Simulation summary

With PBEsol+D4, we obtain for tetragonal B$_{2}$NP [P$\bar{4}$m2, tetragonal] a volume of 8 A^3/atom.

Calculations on rhombohedral Ta$_{2}$V$_{3}$Mn [R$\bar{3}$m, rhombohedral] with HSE06 yield a volume of 14 A^3/atom.